Sr2ZnIn2 in C2/m, neutral Sr vacancy (8-fold site), 30-atom cell, from the pure elements / DFT-PBEsol / defect formation enthalpy ΔH<sub>f</sub>: 2.19 eV
ZrV<sub>3</sub>Ni<sub>8</sub>Ga<sub>4</sub> in Pm-3m / DFT-PBEsol / ΔH<sub>f</sub>: -0.38 eV per atom
RuPt2CuAl8 in P422 / LAK / DOS within ~0.4 eV of E<sub>F</sub>: 0.388 states/eV per atom
NbW<sub>3</sub>C<sub>4</sub> in Fmm2 / PET-OMat-S (machine-learned potential) / ΔH<sub>f</sub>: -0.20 eV per atom
Rb<sub>2</sub>LiLuCl<sub>6</sub> in Fm-3m, neutral Li monovacancy, 40-site supercell, all Δμ = 0 relative to the elemental phases / DFT-PBEsol / defect formation enthalpy ΔH<sub>f</sub>: 4.71 eV
Al3B2As5 in Imm2, (100) surface, 3.7 Å film / DFT-HSE06 / ionization potential (IP): 5.93 eV
BaAu<sub>3</sub>Ga<sub>2</sub> in P6/mmm, substitutional Hg impurity at the Au site, 1 of 18 replaced / DFT-r2SCAN / DOS within ~0.4 eV of E<sub>F</sub>: 0.411 states/eV per atom
Sr2MnTe2F2 in P-4m2, Cr substituting for Mn, 1 in 4 / DFT-r2SCAN / lattice parameter a: 4.239 Å / c-axis length: 9.583 Å / avg. dopant–NN distance (4 neighbors): 2.723 Å / relative change in volume per atom: 0.053 %
HfZr2NbN4 in R-3m, (11-20) surface, 4.8 Å film / DFT-r2SCAN / ⟨d<sub>NN</sub>⟩: 2.176 Å / distance between the top and bottom atomic planes of the slab: 3.123 Å / minimum distance between any two atoms: 2.156 Å
zircon-type ScAsO4 in I41/amd, (110) surface, 7.1 Å film / DFT-PBEsol / surface energy σ: 0.83 J m⁻²
Ba<sub>2</sub>CuZn in P6<sub>3</sub>/mmc / DFT-r2SCAN / lattice parameter a: 4.538 Å / c-axis length: 16.91 Å / crystal density: 4.443 g/cc / ⟨d<sub>NN</sub>⟩: 2.994 Å / minimum distance between any two atoms: 2.620 Å
MnNiCu<sub>2</sub> in I-4m2 / DFT-r2SCAN / ΔH<sub>f</sub>: -0.09 eV per atom
Na<sub>2</sub>HSI in P-1, substitutional Bi impurity at the S site, 1 of 6 replaced / r²SCAN+D4 / computed widest DOS gap near the Fermi level E<sub>F</sub>: 1.035 eV / computed HOMO-LUMO energy gap ΔE<sub>HL</sub>: 0.378 eV
LaFeSn3 in I4mm / PET-OMat-S (machine-learned potential) / mean atomic volume: 24.6 A^3/atom
MgLaCuGa<sub>2</sub> in I-4m2, (100)-oriented surface, 8.5 Å thin film / SG4 / DOS within ~0.2 eV of E<sub>F</sub>: 0.495 states/eV per atom
Sn<sub>4</sub>GeS<sub>5</sub>Se<sub>5</sub>, neutral S monovacancy (site 2 of 5) in a sheet, 30-atom simulation cell / N12 (remark: doubtful) / ionization potential (IP): 5.91 eV